{"formula": "tetragonal AlCaCuSi2", "sg": "I-4m2, tetragonal", "xc": "r2SCAN", "states at the Fermi level per eV per atom of its element (Ca 3d)": 0.26, "states at the Fermi level per eV per atom of its element (Cu 3d)": 0.084, "states at the Fermi level per eV per atom of its element (Al 3p)": 0.12, "states at the Fermi level per eV per atom of its element (Si 3p)": 0.18}
{"formula": "monoclinic FePd2Pt", "sg": "P21/m, monoclinic", "xc": "r2SCAN", "states at the Fermi level per eV per atom of its element (Fe 3d)": 0.69, "states at the Fermi level per eV per atom of its element (Pd 4d)": 0.37, "states at the Fermi level per eV per atom of its element (Pt 5d)": 0.34}